{"formula": "Na3AmV2O8", "sg": "P21/c", "xc": "DFT (r2SCAN)", "energy above the convex hull [meV per atom]": 9, "cohesive energy (E_coh) [eV/atom]": 5.31, "density ρ [g/cc]": 4.59, "spin-orbit-corrected formation energy per atom [eV/atom]": -2.640}
{"formula": "CuNb3O8", "sg": "P21/c", "xc": "DFT (r2SCAN)", "electron effective mass for density of states calculations [mₑ]": 6.3, "effective density of states for electrons at T = 300 K [cm⁻³]": 4e+20, "spacing of the two lowest CBs [eV]": 0.00, "m_h [mₑ]": 9.5, "density-of-states mass m_d* for holes [mₑ]": 11, "valence-band effective DOS at 300 K [cm⁻³]": 9e+20}
{"formula": "Rb2LiInBr6", "sg": "Fm-3m", "xc": "r2SCAN+rVV10", "energy separation between the two highest valence bands [eV]": 0.00}
{"formula": "Na₂HPO₃·5H₂O", "sg": "No. 31", "xc": "r2SCAN+rVV10", "distance between the nearest hydrogen and oxygen atoms [Å]": 0.98, "distance between the nearest hydrogen and phosphorus atoms [Å]": 1.41, "distance between the nearest phosphorus and oxygen atoms [Å]": 1.52, "distance between the nearest sodium and oxygen atoms [Å]": 2.27}
{"formula": "K6AuH2F3", "sg": "C2/m", "xc": "DFT (r2SCAN)", "calculated min. direct gap [eV]": 3.30, "calculated SOC-corrected band gap [eV]": 2.93}
{"formula": "Sr2Mg3Au4Al", "sg": "P-4m2", "xc": "DFT (r2SCAN)", "hyperbolic bandwidth [eV]": 0.00, "average imaginary part of the interband relative permittivity (800–2500 nm)": 42}
{"formula": "Na4Ce3NpS8", "sg": "R-3m", "xc": "DFT (r2SCAN)", "electron effective mass for density of states calculations [mₑ]": 0.65, "effective density of states for electrons at T = 300 K [cm⁻³]": 1.3e+19, "energy of the next same-spin conduction band above the lowest conduction band [eV]": 0.02, "energy separation to the opposite-spin conduction band minimum [eV]": 0.31, "density-of-states mass m_d* for holes [mₑ]": 23, "valence-band effective DOS at 300 K [cm⁻³]": 2.8e+21}
{"formula": "Mg₈PtBi₂", "sg": "No. 12", "xc": "hybrid DFT (HSE06)", "calculated SOC-corrected band gap [eV]": 0.00}
{"formula": "La₄RhAsTe₂", "sg": "No. 10", "xc": "r2SCAN+rVV10", "net magnetization [Bohr magnetons per atom]": 0.05}
{"formula": "BeGeAsP", "sg": "No. 9", "xc": "r2SCAN shifted to the HSE06 gap", "refractive index in the long-wavelength limit": 3.16, "electronic dielectric constant": 9.97, "real part of the complex refractive index at 589 nm": 3.55, "optical anisotropy Δn in the long-wavelength limit": 0.074, "Δn(589 nm)": 0.131, "absorption threshold for vertical transitions at α = 1 μm⁻¹ [eV]": 2.59}
{"formula": "Li2SrUCl8", "sg": "Cmmm", "xc": "r2SCAN+U", "calculated min. direct gap [eV]": 1.93, "calculated SOC-corrected band gap [eV]": 1.68}
{"formula": "BaMg₄In₂", "sg": "No. 136", "xc": "DFT (r2SCAN)", "remark": "elastically unstable", "11 component of the elastic stiffness tensor in Voigt notation [GPa]": -4.9, "12 component of the elastic stiffness tensor in Voigt notation [GPa]": 82.1, "13 component of the elastic stiffness tensor in Voigt notation [GPa]": 24.9, "33 component of the elastic stiffness tensor in Voigt notation [GPa]": 72.1, "44 component of the elastic stiffness tensor in Voigt notation [GPa]": 21.8, "66 component of the elastic stiffness tensor in Voigt notation [GPa]": 17.2}
{"formula": "ordered LaGa₀.₅Al₁.₅", "sg": "No. 25", "xc": "DFT (r2SCAN)", "ħω_p [eV]": 3.63, "Fermi velocity v_F (rms) [×10⁵ m/s]": 4.98, "figure of merit ρ_0λ [×10⁻¹⁶ Ω m²]": 19.3, "minimum plasma energy ħω_p [eV]": 3.07, "largest principal plasma frequency [eV]": 3.96, "ρλ product along the best axis [×10⁻¹⁶ Ω m²]": 16.2}
{"formula": "ZrAu₃Zn", "sg": "No. 12", "xc": "DFT (r2SCAN)", "density of electronic states at ε_F [per eV per atom]": 0.25}
{"formula": "RbBiSe₂", "sg": "No. 166", "xc": "r2SCAN+rVV10", "distance between the nearest bismuth and selenium atoms [Å]": 2.97, "distance between the nearest rubidium and selenium atoms [Å]": 3.41}
{"formula": "Cs₃P₂", "sg": "No. 15", "xc": "r2SCAN+rVV10", "EFG V_zz (P) [×10²¹ V/m²]": 4.56, "EFG asymmetry (P)": 0.40}
{"formula": "NaSbSe2", "sg": "C2/c", "xc": "r2SCAN+rVV10 shifted to the HSE06 gap", "refractive index in the long-wavelength limit": 3.21, "electronic dielectric constant": 10.3, "real part of the complex refractive index at 589 nm": 3.70, "optical anisotropy Δn in the long-wavelength limit": 0.403, "Δn(589 nm)": 0.543, "absorption threshold for vertical transitions at α = 1 μm⁻¹ [eV]": 1.15}
{"formula": "ordered Hg₀.₅Zn₀.₅Te", "sg": "No. 122", "xc": "GW (G₀W₀@r2SCAN)", "calculated band-gap energy [eV]": 1.11}
{"formula": "GdAu2(SO4)4", "sg": "C2/m", "xc": "DFT (r2SCAN)", "hole effective mass along the b axis [mₑ]": 2.9, "m_h* at 10° from [101] [mₑ]": 3.2, "m_h* at 8° from [101̄] [mₑ]": 35}
{"formula": "elpasolite Cs₂KCrF₆", "xc": "r2SCAN+U", "B/G ratio": 1.99, "compressional wave velocity [km/s]": 3.99, "speed of sound (transverse waves) [km/s]": 2.19, "average speed of sound [km/s]": 2.44, "Debye temperature [K]": 276, "minimum lattice contribution to the thermal conductivity [W/m-K]": 0.67}
{"formula": "BaLa₂GeN₄", "sg": "No. 63", "xc": "r2SCAN with spin–orbit coupling", "r2SCAN band gap with spin-orbit coupling [eV]": 0.69}
{"formula": "C₁₄H₁₄ClNO₄", "sg": "No. 2", "xc": "r2SCAN+rVV10", "formation energy from the elements [eV/atom]": -0.25}
{"formula": "TlMoF₄", "sg": "No. 15", "xc": "r2SCAN+U shifted to the HSE06 gap", "absorption threshold for vertical transitions at α = 1 μm⁻¹ [eV]": 4.15, "calculated absorption threshold measured from the band-gap energy [eV]": 0.43, "absorption threshold for vertical transitions at α = 10 μm⁻¹ [eV]": 5.24, "589 nm absorption coefficient due to k-conserving transitions [per μm]": 0.00, "ideal solar cell efficiency for a 0.5 μm thick absorber with direct absorption only [%]": 0.0}
{"formula": "Ta₃Te₄Se₂", "sg": "No. 12", "xc": "r2SCAN+rVV10", "CIE L*": 69, "colour parameter a*": -2, "CIELAB yellow-blue coordinate b*": 6, "chroma C*": 6}